Calculated properties

* Mn2Cu3Sr4O4S4 [No. 72]: r2SCAN magnitude of CQ(Mn) 69.3 MHz, highest NQR transition frequency for Mn 20.7 MHz, S-site Vzz -4.94 ×10²¹ V/m², EFG asymmetry parameter η at the S site 0.37, magnitude of CQ(S) 8.29 MHz, highest NQR transition frequency for S 4.24 MHz
* Cu2PtPd [No. 123]: r2SCAN magnitude of CQ(Cu) 0.228 MHz, highest NQR transition frequency for Cu 0.114 MHz
* Ba5GeSb2 [No. 62]: r2SCAN+rVV10 magnitude of CQ(Sb) 57.9 MHz, highest NQR transition frequency for Sb 15.7 MHz
* YLi2NaSb2 [No. 164]: r2SCAN magnitude of CQ(Li) 0.050 MHz, highest NQR transition frequency for Li 0.025 MHz, Y-site Vzz -0.85 ×10²¹ V/m², EFG asymmetry parameter η at the Y site 0.00, Sb-site Vzz 1.18 ×10²¹ V/m², EFG asymmetry parameter η at the Sb site 0.00